When GaScN₂ [P3m1] is calculated with PET-MAD-S 1.6 (machine-learned potential), the average lattice thermal conductivity at 300 K is 48.99 W/mK, the κ_ph(300 K) perpendicular to the c axis is 52.83 W/mK, the κ_L along the c axis at 300 K is 41.30 W/mK and the Tr(κ_L)/3 at 300 K with zero isotopic mass variance is 50.37 W/mK.